We ran DFT-r2SCAN on a Mn substitutional on Sc (14-fold site) in intermetallic Mg₅Sc₃ (space group #65) (substituted fraction x = 1/12) and found that its lattice constant a is 7.203 Å, its lattice constant b is 10.10 Å, its lattice constant c is 5.002 Å, its mean distance from the doped site to its 14 nearest neighbours is 3.262 Å and its change in volume per atom is -1.259 %.